Crystal  Symmetry  Method  Result
Pr2Tl  Pmmn, #59  DFT-r2SCAN  high-frequency edge of the phonon DOS 135 1/cm; average phonon frequency 74 1/cm; Debye temperature from the mean phonon frequency 143 K; largest phonon band gap 0 1/cm; vibrational zero-point energy 13.8 meV atom⁻¹; specific heat capacity at constant volume c_V (T = 298 K) 0.152 kJ/(kg K)
BaAl4O7  Pnma, #62  DFT-r2SCAN  high-frequency edge of the phonon DOS 985 1/cm; highest zone-center longitudinal optical phonon frequency 985 1/cm; average phonon frequency 451 1/cm; Debye temperature from the mean phonon frequency 865 K; largest phonon band gap 17 1/cm; vibrational zero-point energy 83.9 meV atom⁻¹